Calculated properties

Calculations on Gd3Pt4 (R-3) with r2SCAN yield a mean Bader basin volume (Gd) of 16.1 Å³ and a mean Bader basin volume (Pt) of 24.7 Å³.
Calculations on La2Rh3Ir2B4 (Fmmm) with r2SCAN yield a mean Bader basin volume (La) of 19.5 Å³, a mean Bader basin volume (Rh) of 16.5 Å³, a mean Bader basin volume (Ir) of 18.1 Å³ and a mean Bader basin volume (B) of 8.4 Å³.
With r2SCAN, we obtain for CaCu5-type SrCu5 (P6/mmm) a mean Bader basin volume (Sr) of 17.5 Å³ and a mean Bader basin volume (Cu) of 15.3 Å³.
Calculations on HfZrBiAs (P-6m2, no. 187) with r2SCAN yield a mean Bader basin volume (Hf) of 15.4 Å³, a mean Bader basin volume (Zr) of 15.7 Å³, a mean Bader basin volume (Bi) of 33.7 Å³ and a mean Bader basin volume (As) of 26.3 Å³.
With r2SCAN, we obtain for BaAl(BO₃)F₂ (P6₃/m, no. 176) a mean Bader basin volume (Ba) of 22.7 Å³, a mean Bader basin volume (Al) of 3.3 Å³, a mean Bader basin volume (B) of 1.4 Å³, a mean Bader basin volume (O) of 14.2 Å³ and a mean Bader basin volume (F) of 13.4 Å³.
With r²SCAN+rVV10, we obtain for Ba₂SrGa₂As₄ (C2/m, no. 12) a mean Bader basin volume (Ba) of 29.1 Å³, a mean Bader basin volume (Sr) of 18.8 Å³, a mean Bader basin volume (Ga) of 17.2 Å³ and a mean Bader basin volume (As) of 34.8 Å³.
With r2SCAN, we obtain for Ti₅Pd₄P₄ (I4/m, no. 87) a mean Bader basin volume (Ti) of 10.6 Å³, a mean Bader basin volume (Pd) of 16.2 Å³ and a mean Bader basin volume (P) of 17.6 Å³.
Calculations on Ba2SrGa2Si2 (Immm) with r2SCAN yield a mean Bader basin volume (Ba) of 31.3 Å³, a mean Bader basin volume (Sr) of 21.0 Å³, a mean Bader basin volume (Ga) of 25.4 Å³ and a mean Bader basin volume (Si) of 35.1 Å³.
Calculations on CuMnCr4S8 (F-43m) with r2SCAN yield a mean Bader basin volume (Cu) of 13.9 Å³, a mean Bader basin volume (Mn) of 13.3 Å³, a mean Bader basin volume (Cr) of 9.6 Å³ and a mean Bader basin volume (S) of 22.8 Å³.
With r²SCAN+rVV10, we obtain for NaCl-type ErSb a mean Bader basin volume (Er) of 17.2 Å³ and a mean Bader basin volume (Sb) of 39.7 Å³.
Calculations on CaBiO₃ (C2/m, no. 12) with r2SCAN yield a mean Bader basin volume (Ca) of 13.0 Å³, a mean Bader basin volume (Bi) of 15.0 Å³ and a mean Bader basin volume (O) of 15.3 Å³.
With r2SCAN, we obtain for MgAg₂Zn₂ (P4/mbm, no. 127) a mean Bader basin volume (Mg) of 7.2 Å³, a mean Bader basin volume (Ag) of 22.7 Å³ and a mean Bader basin volume (Zn) of 15.3 Å³.
Calculations on BaNdInO₄ (P2₁/c, no. 14) with r2SCAN yield a mean Bader basin volume (Ba) of 24.3 Å³, a mean Bader basin volume (Nd) of 17.3 Å³, a mean Bader basin volume (In) of 11.3 Å³ and a mean Bader basin volume (O) of 14.8 Å³.
Calculations on Li2CaRuF8 (Cmmm) with r2SCAN yield a mean Bader basin volume (Li) of 3.1 Å³, a mean Bader basin volume (Ca) of 11.9 Å³, a mean Bader basin volume (Ru) of 10.6 Å³ and a mean Bader basin volume (F) of 14.9 Å³.
With r²SCAN+rVV10, we obtain for CsRbPtH₂ (R3m, no. 160) a mean Bader basin volume (Cs) of 39.6 Å³, a mean Bader basin volume (Rb) of 30.6 Å³, a mean Bader basin volume (Pt) of 37.3 Å³ and a mean Bader basin volume (H) of 12.1 Å³.
With r²SCAN+rVV10, we obtain for Ba₂Pd₃InSb₄ (P-4m2, no. 115) a mean Bader basin volume (Ba) of 26.4 Å³, a mean Bader basin volume (Pd) of 22.7 Å³, a mean Bader basin volume (In) of 22.7 Å³ and a mean Bader basin volume (Sb) of 27.6 Å³.
Calculations on KThReN₄ (P2₁/m, no. 11) with r2SCAN yield a mean Bader basin volume (K) of 21.5 Å³, a mean Bader basin volume (Th) of 20.4 Å³, a mean Bader basin volume (Re) of 12.9 Å³ and a mean Bader basin volume (N) of 18.9 Å³.
With r2SCAN, we obtain for RuSe₂ (Pnnm, no. 58) a mean Bader basin volume (Ru) of 15.4 Å³ and a mean Bader basin volume (Se) of 19.9 Å³.
Calculations on Ho₂RhGe₂ (C2/m, no. 12) with r2SCAN yield a mean Bader basin volume (Ho) of 16.7 Å³, a mean Bader basin volume (Rh) of 22.0 Å³ and a mean Bader basin volume (Ge) of 22.7 Å³.
With r2SCAN, we obtain for LaPt₂CuGa (I-4m2, no. 119) a mean Bader basin volume (La) of 20.7 Å³, a mean Bader basin volume (Pt) of 23.8 Å³, a mean Bader basin volume (Cu) of 13.5 Å³ and a mean Bader basin volume (Ga) of 14.2 Å³.
Calculations on PrPd₂Ge (Pnma, no. 62) with r2SCAN yield a mean Bader basin volume (Pr) of 19.9 Å³, a mean Bader basin volume (Pd) of 20.4 Å³ and a mean Bader basin volume (Ge) of 17.2 Å³.
With r2SCAN, we obtain for Na4PdP2S8 (P-1) a mean Bader basin volume (Na) of 10.2 Å³, a mean Bader basin volume (Pd) of 21.4 Å³, a mean Bader basin volume (P) of 10.4 Å³ and a mean Bader basin volume (S) of 32.0 Å³.
Calculations on Sr₃VN₃ (Cmcm, no. 63) with r2SCAN yield a mean Bader basin volume (Sr) of 18.7 Å³, a mean Bader basin volume (V) of 15.8 Å³ and a mean Bader basin volume (N) of 19.6 Å³.
Calculations on Al12Si (Im-3) with r2SCAN yield a mean Bader basin volume (Al) of 15.9 Å³ and a mean Bader basin volume (Si) of 25.0 Å³.
Calculations on KTlF₃ (P-1, no. 2) with r2SCAN yield a mean Bader basin volume (K) of 21.2 Å³, a mean Bader basin volume (Tl) of 22.6 Å³ and a mean Bader basin volume (F) of 17.5 Å³.
With r2SCAN, we obtain for Mn₃Zr₃S₈ (R-3m, no. 166) a mean Bader basin volume (Mn) of 13.2 Å³, a mean Bader basin volume (Zr) of 13.1 Å³ and a mean Bader basin volume (S) of 27.0 Å³.
Calculations on La7Pt2Ge2 (Imm2) with r2SCAN yield a mean Bader basin volume (La) of 26.7 Å³, a mean Bader basin volume (Pt) of 35.2 Å³ and a mean Bader basin volume (Ge) of 34.6 Å³.
Calculations on La2ScNi2 (P4/mbm) with r2SCAN yield a mean Bader basin volume (La) of 24.2 Å³, a mean Bader basin volume (Sc) of 18.9 Å³ and a mean Bader basin volume (Ni) of 22.9 Å³.
Calculations on YMg₃Ag₂ (C2/m, no. 12) with r2SCAN yield a mean Bader basin volume (Y) of 18.4 Å³, a mean Bader basin volume (Mg) of 10.4 Å³ and a mean Bader basin volume (Ag) of 42.7 Å³.
With r²SCAN+rVV10, we obtain for Cs₃LaBi₂S₆ (C2/m, no. 12) a mean Bader basin volume (Cs) of 36.5 Å³, a mean Bader basin volume (La) of 21.6 Å³, a mean Bader basin volume (Bi) of 22.6 Å³ and a mean Bader basin volume (S) of 32.3 Å³.
With r²SCAN+rVV10, we obtain for NaTl₂InI₆ (R3, no. 146) a mean Bader basin volume (Na) of 10.0 Å³, a mean Bader basin volume (Tl) of 35.9 Å³, a mean Bader basin volume (In) of 17.5 Å³ and a mean Bader basin volume (I) of 49.8 Å³.
With r2SCAN, we obtain for IrPd₂Zn₅ (I4/mmm, no. 139) a mean Bader basin volume (Ir) of 20.4 Å³, a mean Bader basin volume (Pd) of 16.2 Å³ and a mean Bader basin volume (Zn) of 11.6 Å³.